DFT results

Within ωB97M-V//ωB97X-D3(BJ), the gas-phase bond fission of SnHCl yielding SnH + Cl (remark: not checked against measurements) is found to have a D_0 of 3.84 eV.